Simulation summary

CCSD(T) with measured sublimation enthalpies and rev-vdW-DF2's formation energy of the solid gives the reaction NiCp(NO)(g) + 6/5 SiH3Cl(g) → NiSi(s) + 4/5 CpH(g) + 1/5 SiCl2(g) + CO(g) + 4/5 HCl(g) + NH3(g) a ΔHr at 298 K of -2.45 eV.
CCSD(T) with measured sublimation enthalpies and rev-vdW-DF2's formation energy of the solid gives the reaction WCl5(g) + 9 SiH3Cl(g) → WSi2(s) + 7 SiCl2(g) + 27/2 H2(g) a ΔHr at 298 K of 4.90 eV.
ωB97M(2) with measured sublimation enthalpies and rev-vdW-DF2's formation energy of the solid predicts that the reaction 5 Ti(C6H6)2(g) + 3 Si2H6(g) → Ti5Si3(s) + 10 C6H6(g) + 3 H2(g) + 3 SiH4(g) (remark: the same calculation in ωB97M-V missed its lab check) has a ΔHr at 298 K of -7.48 eV.
ωB97M-V with measured sublimation enthalpies and rev-vdW-DF2's formation energy of the solid gives the reaction TiF4(g) + 11/4 Si3H8(g) → TiSi2(s) + 1/2 SiF2(g) + 3 SiH3F(g) + H2(g) + 11/4 SiH4(g) (remark: this method missed its lab check) a ΔHr at 298 K of -2.01 eV.
ωB97M-V with measured sublimation enthalpies predicts that the reaction Ru(Me-amd)2(CO)2(g) + chd(g) → Ru(s) + cyclo[CH2CH2CH2CH2CHCH](g) + 2 CH3NC(CH3)NCH2(g) + 2 CO(g) (Me-amd: N,N'-dimethylacetamidinate, chd: 1,3-cyclohexadiene) (remark: this method missed its lab check) has a ΔHr at 298 K of 1.86 eV.
ωB97M(2) with measured sublimation enthalpies predicts that the reaction Rh(EtCp)(chd)(g) + 7 NH3(g) → Rh(s) + C6H6(g) + 7 HCN(g) + 25/2 H2(g) (chd: 1,3-cyclohexadiene) (remark: the same calculation in ωB97M-V missed its lab check) has a ΔHr at 298 K of 12.54 eV.
ωB97M-V with measured sublimation enthalpies gives the reaction 1/3 [CuCl]3(g) + 1/4 Si2H6(g) → Cu(s) + 1/2 SiCl2(g) + 3/4 H2(g) (remark: this method missed its lab check) a ΔHr at 298 K of -0.17 eV.
ωB97M(2) with measured sublimation enthalpies and rev-vdW-DF2's formation energy of the solid gives the reaction MoF5(g) + 13/4 SiH3N(CH3)2(g) → MoSi2(s) + 5/4 SiF4(g) + 13/4 HN(CH3)2(g) + 13/4 H2(g) (remark: the same calculation in ωB97M-V missed its lab check) a ΔHr at 298 K of -7.79 eV.
ωB97M(2) with measured sublimation enthalpies and rev-vdW-DF2's formation energy of the solid predicts that the reaction 2 Ni(CH2CHCH2)Cp(g) + 2 SiHCl3(g) → Ni2Si(s) + 2 CpH(g) + SiCl2(g) + 3 C2H2(g) + 4 HCl(g) (remark: the same calculation in ωB97M-V missed its lab check) has a ΔHr at 298 K of 10.73 eV.
ωB97M-V with measured sublimation enthalpies and rev-vdW-DF2's formation energy of the solid predicts that the reaction 2 Ni(iPr-dad)2(g) + 3 AlI3(g) → Ni2Al3(s) + 8 CH3CCH(g) + 8 HCN(g) + 15/2 H2(g) + 9 HI(g) (iPr-dad: 1,4-diisopropyl-1,4-diazabutadiene) (remark: this method missed its lab check) has a ΔHr at 298 K of 32.18 eV.
CCSD(T) with measured sublimation enthalpies and rev-vdW-DF2's formation energy of the solid gives the reaction Ti(CH3)2Cp2(g) + SiH3CH3(g) → TiSi(s) + 16/7 CpH(g) + H2(g) + 11/7 CH4(g) a ΔHr at 298 K of 0.30 eV.
ωB97M-V with measured sublimation enthalpies predicts that the reaction 1/2 [CoCl2]2(g) + 2/3 SiH3CH3(g) → Co(s) + 2/3 SiCl3CH3(g) + H2(g) (remark: this method missed its lab check) has a ΔHr at 298 K of -2.06 eV.
ωB97M-V with measured sublimation enthalpies gives the reaction 4 TiCpCl3(g) + 30 H2(g) → Ti(s) + 3 TiCl4(g) + 20 CH4(g) (remark: this method missed its lab check) a ΔHr at 298 K of -17.22 eV.
ωB97M-V with measured sublimation enthalpies gives the reaction MoO2I2(g) + 4 CH3OH(g) → Mo(s) + 4 HCHO(g) + 2 H2(g) + I2(g) + 2 H2O(g) (remark: this method missed its lab check) a ΔHr at 298 K of 2.98 eV.
ωB97M(2) with measured sublimation enthalpies and rev-vdW-DF2's formation energy of the solid gives the reaction 5/3 Al(CH3CH(CH2)CH3)3(g) + Co(tmeda)Cl2(g) → CoAl(s) + 2/3 AlCl3(g) + tmeda(g) + 5 CH3C(CH2)CH3(g) + 5/2 H2(g) (tmeda: tetramethylethylenediamine) (remark: the same calculation in ωB97M-V missed its lab check) a ΔHr at 298 K of 1.69 eV.
ωB97M-V with measured sublimation enthalpies and rev-vdW-DF2's formation energy of the solid gives the reaction CoCp(CO)2(g) + Si2H6(g) → CoSi2(s) + CpH(g) + 2 CO(g) + 5/2 H2(g) (remark: this method missed its lab check) a ΔHr at 298 K of -2.02 eV.